PBEsol predicts that GdIn [Pm-3m, no. 221] (at the lattice parameters of CaIn) has a mean distance to the closest neighbouring atom of 3.288 angstrom and an avg. NN distance at the Gd site (8 neighbors) of 3.288 angstrom.
r²SCAN predicts that In2AlPAs2 [Imm2] (+1.5% shear strain between [010] and [001]) has a mean distance to the closest neighbouring atom of 2.480 angstrom, a minimum first-shell distance around As of 2.442 angstrom and a distance from arsenic to the furthest atom in its first coordination sphere of 2.645 angstrom.
PBE+D3(BJ) gives Hf2SSe2Te [P3m1, no. 156] (+2.4% biaxial strain in (0001), no Poisson relaxation) a mean distance to the closest neighbouring atom of 2.676 angstrom, a minimum first-shell distance around Te of 2.884 angstrom and a distance from tellurium to the furthest atom in its first coordination sphere of 2.884 angstrom.
PBE gives a sheet of GeBiSbSe4 a mean distance to the closest neighbouring atom of 2.812 angstrom, a separation of the outermost nuclei along the surface normal of 10.64 angstrom, a lattice parameter a of 4.062 angstrom and a Se-site bond distance averaged over the first neighbor shell of 2.953 angstrom.
PBEsol gives T-La2CuO4 [I4/mmm, no. 139] (+3.6% biaxial strain in (110), no Poisson relaxation) a mean distance to the closest neighbouring atom of 2.163 angstrom, a minimum first-shell distance around Cu of 1.913 angstrom and a distance from copper to the furthest atom in its first coordination sphere of 1.913 angstrom.
PBE+D3(BJ) gives TaSe2 [P63/mmc] (+1.5% biaxial strain in the (0001) plane, other dimensions held) a mean distance to the closest neighbouring atom of 2.608 angstrom, a minimum first-shell distance around Se of 2.608 angstrom and a distance from selenium to the furthest atom in its first coordination sphere of 2.608 angstrom.
PBE predicts that marcasite-type FeSe2 (uniaxially strained by +3% along [001], zero transverse strain) (remark: doubtful) has a mean distance to the closest neighbouring atom of 2.378 angstrom, a minimum first-shell distance around Fe of 2.378 angstrom and a distance from iron to the furthest atom in its first coordination sphere of 2.417 angstrom.
PBE+D3(BJ) gives AlPSe4 [I222, no. 23] (at the lattice parameters of AlPS4) a mean distance to the closest neighbouring atom of 2.255 angstrom and an avg. NN distance at the Se site (2 neighbors) of 2.305 angstrom.
PBE predicts that Fe2GaN3 [Imm2] (+2.4% biaxial strain in the (100) plane, other dimensions held) has a mean distance to the closest neighbouring atom of 1.881 angstrom, a minimum first-shell distance around N of 1.856 angstrom and a distance from nitrogen to the furthest atom in its first coordination sphere of 2.049 angstrom.
LDA predicts that Ce2SnS5 [Pbam] (+1% biaxial strain in the (100) plane, other dimensions held) has a mean distance to the closest neighbouring atom of 2.663 angstrom, a minimum first-shell distance around S of 2.582 angstrom and a distance from sulfur to the furthest atom in its first coordination sphere of 2.779 angstrom.
PBEsol predicts that a sheet of TlGaS2 (biaxially strained in plane by -1%) has a mean distance to the closest neighbouring atom of 2.455 angstrom, a separation of the outermost nuclei along the surface normal of 5.016 angstrom, a minimum first-shell distance around S of 2.369 angstrom and a distance from sulfur to the furthest atom in its first coordination sphere of 2.541 angstrom.
r²SCAN predicts that Ta4BC [I422] (+2.25% shear strain between [001] and [100]) has a mean distance to the closest neighbouring atom of 2.421 angstrom, a minimum first-shell distance around C of 2.421 angstrom and a distance from carbon to the furthest atom in its first coordination sphere of 2.470 angstrom.
PBEsol gives AuAl2Bi2 [C2/c] (+1% uniaxial strain along [001], other dimensions held) a mean distance to the closest neighbouring atom of 2.698 angstrom, a minimum first-shell distance around Al of 2.561 angstrom and a distance from aluminum to the furthest atom in its first coordination sphere of 2.605 angstrom.
r²SCAN predicts that Si7Ge3Sn4 [Imm2, no. 44] (uniaxially strained by +1.5% along [010], zero transverse strain) has a mean distance to the closest neighbouring atom of 2.486 angstrom, a minimum first-shell distance around Ge of 2.446 angstrom and a distance from germanium to the furthest atom in its first coordination sphere of 2.611 angstrom.
r²SCAN gives NaPO3 [R-3c] (+3% biaxial strain in the (0001) plane, other dimensions held) a mean distance to the closest neighbouring atom of 1.672 angstrom, a minimum first-shell distance around P of 1.481 angstrom and a distance from phosphorus to the furthest atom in its first coordination sphere of 1.481 angstrom.
PBEsol gives PtIrGe2 [Pmc21, no. 26] (+1.6% biaxial strain in (001), no Poisson relaxation) a mean distance to the closest neighbouring atom of 2.482 angstrom, a minimum first-shell distance around Ir of 2.480 angstrom and a distance from iridium to the furthest atom in its first coordination sphere of 3.131 angstrom.
PBE gives a sheet of HfSnS2Se2 (biaxially strained in plane by -1.5%) a mean distance to the closest neighbouring atom of 2.579 angstrom, a separation of the outermost nuclei along the surface normal of 3.135 angstrom, a minimum first-shell distance around S of 2.495 angstrom and a distance from sulfur to the furthest atom in its first coordination sphere of 2.778 angstrom.
PBEsol predicts that a sheet of PdTaNbS6 (biaxially strained in plane by +3%) has a mean distance to the closest neighbouring atom of 2.410 angstrom, a separation of the outermost nuclei along the surface normal of 3.542 angstrom, a minimum first-shell distance around Nb of 2.481 angstrom and a distance from niobium to the furthest atom in its first coordination sphere of 2.617 angstrom.
rev-vdW-DF2 gives Ge4SSeTe2 [Pm, no. 6] (sheared by +3.38% between the [100] and [010] axes) a mean distance to the closest neighbouring atom of 2.622 angstrom, a minimum first-shell distance around Ge of 2.418 angstrom and a distance from germanium to the furthest atom in its first coordination sphere of 2.783 angstrom.
PBEsol predicts that a sheet of In2Te3 (biaxially strained in plane by +1%) has a mean distance to the closest neighbouring atom of 2.914 angstrom, a separation of the outermost nuclei along the surface normal of 6.940 angstrom, a minimum first-shell distance around Te of 2.861 angstrom and a distance from tellurium to the furthest atom in its first coordination sphere of 3.126 angstrom.
PBEsol predicts that In3GaP3As [Pmm2, no. 25] (+2.4% biaxial strain in (001), no Poisson relaxation) has a mean distance to the closest neighbouring atom of 2.510 angstrom, a minimum first-shell distance around In of 2.571 angstrom and a distance from indium to the furthest atom in its first coordination sphere of 2.646 angstrom.
PBE gives a sheet of CuAlPBr (biaxially strained in plane by +1%) a mean distance to the closest neighbouring atom of 2.365 angstrom, a separation of the outermost nuclei along the surface normal of 3.670 angstrom, a minimum first-shell distance around Al of 2.221 angstrom and a distance from aluminum to the furthest atom in its first coordination sphere of 2.221 angstrom.
PBE gives LuGaO3 [I4/mcm] (on the lattice of LuAlO3) a mean distance to the closest neighbouring atom of 1.954 angstrom and an avg. NN distance at the Ga site (6 neighbors) of 1.898 angstrom.
LDA predicts that Ga2CO [P-6m2, no. 187] (at the lattice parameters of Al2CO) has a mean distance to the closest neighbouring atom of 1.973 angstrom and an avg. NN distance at the Ga site (5 neighbors) of 1.989 angstrom.